Within HSE06, Tl3CeBr2Cl6 (P2/m) is found to have a computed minimum direct band gap of 1.02 eV.

Within r²SCAN, PuB4O8 (C2/c) is found to have a spontaneous magnetization of 0.42 T.

Within r2SCAN+rVV10, alpha-tellurium monoiodide is found to have an electron occupation of the 5s subshell per tellurium atom of 1.9, a DOS-weighted average of E − E_VBM over occupied Te 5s states of -11.08 eV, an electron occupation of the 5p subshell per tellurium atom of 3.8, a DOS-weighted average of E − E_VBM over occupied Te 5p states of -2.91 eV, an electron occupation of the 5p subshell per iodine atom of 5.2 and a DOS-weighted average of E − E_VBM over occupied I 5p states of -1.95 eV.

C12H8CuN5S2 (P-1) was studied in r2SCAN+rVV10, where its mean Bader charge on copper atoms equals 0.80 e, its mean Bader charge on carbon atoms equals 0.45 e, its mean Bader charge on nitrogen atoms equals -1.39 e, its mean Bader charge on hydrogen atoms equals 0.09 e and its mean Bader charge on sulfur atoms equals 0.05 e.